According to DFT (PBEsol), monoclinic ordered Pt2Ge0.5Si0.5 (C2/m, monoclinic) (at 6 gigapascals) has a longest center-to-vertex distance in the Si coordination polyhedron of 2.479 Å and a volumetric change of -2.606 %.

According to DFT (PBE), tetragonal PbCsClBr2 (P4/mmm, tetragonal) (-4.5% [100] uniaxial strain) has an atomic volume of 40.2 Å^3/atom.

At the RPBE level, tetragonal TiHf2N3 (I4/mmm, tetragonal) shows a DOS near E_F (about ±0.2 eV) of 0.341 states/eV per atom.

At the vdW-DF level, ZrMoGeSi3 (Amm2) (on the lattice of WMoGeSi3) shows a DOS near E_F (about ±0.2 eV) of 0.400 states/eV per atom.